[r2SCAN] HfGeSi2O8 (P1, no. 1): ΔEf = -2.82 eV/atom
[optB88-vdW] TaMoS4 (P-6m2, no. 187), -2% biaxial strain in the (0001) plane: computed band gap = 0.00 eV
[PBEsol] sulvanite-type Cu3NbS4: CBM effective mass = 1.20 m₀
[PBEsol+U] TaVO5 (Pm, no. 6): computed band gap = 0.75 eV
[CHGNet 0.3.0 (machine-learned potential)] cubic Laves phase DyAl2: bulk modulus = 79 GPa
[PBEsol] AlIn2GaO6 (R3): ρ = 6.458 g/cm³, nearest-neighbor distance averaged over all atoms = 1.974 Å, lattice parameter a = 5.232 Å, c = 13.74 Å, average Al-site bond length (6 nearest neighbors) = 1.946 Å
[SCAN] WN (P63mc, no. 186): DOS near EF (about ±0.2 eV) = 0.643 states/eV per atom, mean carrier speed at the Fermi energy = 4.263 10⁵ m/s
[SevenNet-0 (machine-learned potential)] CdI2, sheet, -3% biaxial strain in its plane: frequency of the lowest Γ-point optical mode (negative values denote imaginary frequencies) = 44.77 cm-1
[PBE] TiMoCN (P3m1, no. 156), +1% uniaxial strain along [0001], other dimensions held: DOS near EF (about ±0.2 eV) = 0.904 states/eV per atom, mean carrier speed at the Fermi energy = 2.552 10⁵ m/s, E(ε) − E(0) = 1.763 meV atom⁻¹, uniaxial stress σ (positive in tension) = 5.397 GPa
[SevenNet-l3i5 (machine-learned potential)] CsYO2 (P63/mmc, no. 194), at 3 GPa: V/N = 18.3 A^3/atom
[PBEsol] Ta4NbC5 (R-3m, no. 166), -3% uniaxial strain along [0001]: DOS near EF (about ±0.2 eV) = 0.355 states/eV per atom
[r2SCAN] W2Mo5N7 (P-6m2), +2% biaxial strain in the (0001) plane: lattice parameter a = 2.923 Å, c = 19.79 Å, ρ = 10.72 g/cm³, nearest-neighbor distance averaged over all atoms = 2.187 Å, minimum first-shell coordination distance d_min of N = 2.169 Å, longest center-to-vertex distance in the N coordination polyhedron = 2.241 Å